Calculated properties

* YAlN2 (P3m1, No. 156), (11-20) surface, 3.5 Å film: DFT (PBEsol) electron affinity (EA) 2.0 eV
* Ge2SnN4 (R3m): PET-OMat-S (machine-learned potential) C44 109.0 GPa, highest Γ-point phonon frequency of the simulation cell 808.1 cm-1, ν (Hill average) 0.233, empirically predicted hardness H_V 18.18 GPa, polycrystalline P-wave velocity 7.212 km s⁻¹, shear sound speed (polycrystalline) 4.253 km s⁻¹
* Sc3C2F (P-3m1, No. 164), (11-20) surface, 6.6 Å film: vdW-DF2 ionization potential (IP) 3.0 eV
* Cs2Ga2Br3Cl3 (Fmm2), (110) surface, 7.5 Å film: DFT (PBEsol) average nearest-neighbor distance 2.560 Å, separation of the film's two opposite outermost atomic planes 8.172 Å, shortest nearest-neighbor distance 2.209 Å
* LiAuI4 (P21/c, No. 14), two-dimensional structure, 1 layer: r2SCAN+D3(BJ) ionization potential (IP) 6.5 eV
* TiO2 (Pnma, No. 62), (001) surface, 18.1 Å film: AM05 theoretical direct band gap 2.631 eV; vs expt.: bulk TiO2 (anatase, I41/amd): smallest direct gap 3.5 eV
* Fe5Co4Ni (P4/mmm), (110) surface, 5.9 Å film: WC vacuum work function 4.7 eV
* MgCdZn2Te4 (Cm, No. 8), (010) surface, 6.6 Å film: DFT (PBEsol) average nearest-neighbor distance 2.641 Å, separation of the film's two opposite outermost atomic planes 4.918 Å, shortest nearest-neighbor distance 2.568 Å
* MgZn2O3 (Imm2, No. 44), (010) surface, 19.6 Å film: r2SCAN meta-GGA electron affinity (EA) 4.2 eV
* MgP2TiS6 (C2), sheet, 2 layers: PBE+D3(BJ) (remark: not the ground state) electronic density of states at the Fermi level N(E_F) 0.334 states/eV per atom, spin polarization near the Fermi level 47.58 %, largest atomic spin magnetic moment 1.104 μB
* Al3GaAs4 (Pm-3m, No. 221): r2SCAN meta-GGA V/N 18 Å^3/atom
* FeOCl-type ZrNBr, two-dimensional structure, 1 layer: HSE06@PBE electron affinity (EA) 3.9 eV
* HfO2, (100)-oriented film, about 7 Å thick, with S for the outermost O: DFT (PBEsol) vacuum work function 4.2 eV
* cinnabar HgTe: DFT (PBEsol) cell length a 4.512 Å, length of lattice vector c 10.16 Å, density 9.124 g/cc, average nearest-neighbor distance 2.745 Å, shortest nearest-neighbor distance 2.745 Å; vs expt.: HgTe (F-43m): density 8.079 g/cm³ (single crystal, 290 K)
* Pb3Si5 (R3m, No. 160): DFT-LDA theoretical energy gap 0.0 eV
* SnGeSi4 (C2221): DFT-LDA (remark: doubtful: it relaxed to a cell whose proportions differ from the given one's by over 8%) V/N 22 Å^3/atom
* AlB2 (P6/mmm, No. 191), cadmium on the aluminum site, 1 in 8: r2SCAN meta-GGA substitutional energy 2.6 eV
* Au2O3 (Fdd2, No. 43), (010) surface, 12.8 Å film: DFT (PBE) electron affinity (EA) 6.2 eV
* PtNiSi2, (010)-oriented film, about 11 Å thick (on the ordered crystal's own axes), with Al for the outermost Si: DFT-LDA vacuum work function 4.4 eV
* ScGaAl2N4 (Pm), neutral N vacancy (next to 1 Al, 2 Ga and 1 Sc), 32-atom cell, from the pure elements: r2SCAN+D3(BJ)-ATM (remark: doubtful: it includes the strain energy of another functional's geometry) energy of formation 3.8 eV
* B20 NiSi (P213, No. 198), neutral hydrogen at an interstitial site, 32-atom cell, Si-rich: SevenNet-l3i5 (machine-learned potential) energy of formation 1.0 eV
* CdZnO2 (P4/mmm, No. 123), (110) surface, 9.1 Å film: DFT (PBEsol) vacuum work function 4.8 eV
* Pu2C3-type La2C3, neutral vacancy on the lanthanum sublattice, 40-atom cell, La-rich: PBE+D3(BJ) (remark: doubtful: it includes the strain energy of another functional's geometry) energy of formation 2.6 eV
* Ni2B (I4/mcm, No. 140), (100) surface, 9.9 Å film: MACE-MPA-0 (machine-learned potential) surface energy 3.4 J/m2